DFT results

[HSE] Ti3CrC4 (R-3m, rhombohedral), Mo substitutional on Ti (MoTi) (site 2 of 2), 1/12 substitution (remark: doubtful): density of states N(E) averaged over approximately EF ± 0.4 eV = 0.166 states/eV per atom, spin polarization near the Fermi level = 17.83 %, cell spin magnetic moment = 7.745 Bohr magnetons, maximum atom-resolved spin moment = 1.991 Bohr magnetons
[GGA-PBEsol] Ga3Al3P5Sb (P3m1): density of states N(E) averaged over approximately EF ± 0.4 eV = 0.089 states/eV per atom
[r²SCAN] Ba3Sr5Mg (Imm2, orthorhombic): density of states N(E) averaged over approximately EF ± 0.4 eV = 1.209 states/eV per atom, ΔE_mix vs. I4/mmm Ba8Mg and I4/mmm Sr8Mg = 8.108 meV per atom
[GGA-PBEsol] Ta4MoCr (P4/mmm, tetragonal), neutral vacant Mo site (VMo), 24 atoms/cell: density of states N(E) averaged over approximately EF ± 0.4 eV = 0.966 states/eV per atom
[vdW-DF-cx] Ti4CoCu3 (P4mm, tetragonal), Mo substitutional on Ti (MoTi) (site 1 of 3), 1/16 substitution: density of states N(E) averaged over approximately EF ± 0.4 eV = 0.818 states/eV per atom
[rev-vdW-DF2] NbPt6In (P4/mmm): density of states N(E) averaged over approximately EF ± 0.4 eV = 0.414 states/eV per atom
[HSE] Nb2VW (P4/mmm) (remark: not the ground state; doubtful): density of states N(E) averaged over approximately EF ± 0.4 eV = 1.051 states/eV per atom
[HSE12s] Mg6Ga5Al (Immm, orthorhombic): density of states N(E) averaged over approximately EF ± 0.4 eV = 0.304 states/eV per atom
[GGA-PBEsol] B2 PdCu (Pm-3m, cubic), Re substitutional on Pd (RePd), 1/16 substitution (remark: doubtful): density of states N(E) averaged over approximately EF ± 0.4 eV = 0.779 states/eV per atom
[r²SCAN] HfTi6SiC4 (P-6m2, hexagonal), Zr substitutional on Ti (ZrTi) (site 2 of 3), 1/24 substitution: density of states N(E) averaged over approximately EF ± 0.4 eV = 0.427 states/eV per atom
[GGA-PBEsol] MoPt3Ni3 (P63/m), Co substituting for Ni, 1 in 12: density of states N(E) averaged over approximately EF ± 0.4 eV = 1.034 states/eV per atom, spin polarization near the Fermi level = -3.86 %, cell spin magnetic moment = 0.802 Bohr magnetons, maximum atom-resolved spin moment = 0.916 Bohr magnetons
[GAM] CaTi2O4 (Cmcm, orthorhombic), Zr substitutional on Ti (ZrTi), 1/12 substitution: density of states N(E) averaged over approximately EF ± 0.4 eV = 0.471 states/eV per atom
[SCAN+rVV10] YAu2Al2 (I4/mmm, tetragonal), neutral O interstitial (O_i), 25 atoms/cell: density of states N(E) averaged over approximately EF ± 0.4 eV = 0.420 states/eV per atom
[rSCAN] K3N (potassium nitride) (P6_3/mcm, hexagonal), P substitutional on N (PN), 25% P-doped: density of states N(E) averaged over approximately EF ± 0.4 eV = 0.766 states/eV per atom
[r²SCAN] Zr2NiSi3 (Fmmm, orthorhombic), neutral vacant Si site (VSi) (site 2 of 2), 24 atoms/cell: density of states N(E) averaged over approximately EF ± 0.4 eV = 0.423 states/eV per atom
[LDA] Sr6RhPt (P-31c, trigonal), Ag substitutional on Pt (AgPt), 1/4 substitution: density of states N(E) averaged over approximately EF ± 0.4 eV = 0.644 states/eV per atom
[HSE] CoNi7Ge4 (Pm), neutral Ge vacancy (site 2 of 4), 24-atom cell: density of states N(E) averaged over approximately EF ± 0.4 eV = 0.405 states/eV per atom
[r2SCAN+SOC] IrCuZn6 (Pmm2, orthorhombic), Li substitutional on Zn (LiZn) (site 1 of 4), 1/24 substitution: density of states N(E) averaged over approximately EF ± 0.4 eV = 0.292 states/eV per atom
[HSE] rhombohedral molybdenum diboride, Co substitutional on Mo (CoMo), 1/8 substitution: density of states N(E) averaged over approximately EF ± 0.4 eV = 0.208 states/eV per atom, spin polarization near the Fermi level = -11.49 %, cell spin magnetic moment = 2.954 Bohr magnetons, maximum atom-resolved spin moment = 2.182 Bohr magnetons
[r²SCAN] Ga7AlN5As3 (P1, triclinic), Cd substitutional on Ga (CdGa) (site 7 of 7), 1/14 substitution: density of states N(E) averaged over approximately EF ± 0.4 eV = 0.068 states/eV per atom
[HISS] SrAgIn2 (Cmcm), neutral In vacancy, 32-atom cell: density of states N(E) averaged over approximately EF ± 0.4 eV = 0.327 states/eV per atom
[r²SCAN] SiBi3S6 (Cmc2_1, orthorhombic): density of states N(E) averaged over approximately EF ± 0.4 eV = 0.344 states/eV per atom
[MS1] SrNb7O9 (P4/mmm, tetragonal), neutral vacant O site (VO) (site 2 of 4), 34 atoms/cell: density of states N(E) averaged over approximately EF ± 0.4 eV = 0.298 states/eV per atom
[vdW-DF-cx] Cu2In (Fd-3m, cubic), Mg substitutional on In (MgIn), 1/8 substitution (remark: doubtful): density of states N(E) averaged over approximately EF ± 0.4 eV = 0.330 states/eV per atom
[r2SCAN+D3(BJ)-ATM+SOC] Sc3Pd12Sb (P4/mmm, tetragonal): density of states N(E) averaged over approximately EF ± 0.4 eV = 0.495 states/eV per atom
[HSE] ordered FeGe0.5Si0.5 (P4/mmm, tetragonal): density of states N(E) averaged over approximately EF ± 0.4 eV = 0.100 states/eV per atom
[HSE06+D3(BJ)] HfZrPtTe6 (P3m1, trigonal), neutral vacant Te site (VTe) (site 2 of 6), 36 atoms/cell (remark: doubtful: the average over energy may be far from the value at the Fermi level itself, and can even change the other way): density of states N(E) averaged over approximately EF ± 0.4 eV = 0.204 states/eV per atom
[HSE] Mg4Al7Ge (C2, monoclinic), short dopant–dopant distance: density of states N(E) averaged over approximately EF ± 0.4 eV = 0.377 states/eV per atom
[r2SCAN+rVV10] FeCo2Ni2 (I4mm, tetragonal), Au substitutional on Ni (AuNi) (next to 4 Fe and 8 Ni), 10% Au-doped: density of states N(E) averaged over approximately EF ± 0.4 eV = 0.812 states/eV per atom, spin polarization near the Fermi level = -65.65 %, cell spin magnetic moment = 38.42 Bohr magnetons, maximum atom-resolved spin moment = 2.951 Bohr magnetons
[rMGGAC] 1T-platinum diselenide, Si substitutional on Se (SiSe), 1/18 substitution: density of states N(E) averaged over approximately EF ± 0.4 eV = 0.110 states/eV per atom
[r²SCAN] Yb2CdS4 (I4_1/amd, tetragonal) (remark: doubtful): density of states N(E) averaged over approximately EF ± 0.4 eV = 3.037 states/eV per atom
[r²SCAN] Hf7NbRh2Zn2 (P4mm, tetragonal), middle dopant pair: density of states N(E) averaged over approximately EF ± 0.4 eV = 0.604 states/eV per atom